1. monoclinic hafnium(IV) nitride (Hf$_{3}$N$_{4}$) [#12], C$_\text{N}$, 4i site at (0.38, 0, 0.11), under the growth conditions most favorable for the defect: r²SCAN with HSE06 band edges formation energy with Fermi level at valence band top (charge +3) 0.90 eV, formation energy with Fermi level at valence band top (charge +2) 1.68 eV, formation energy with Fermi level at valence band top (charge -1) 3.09 eV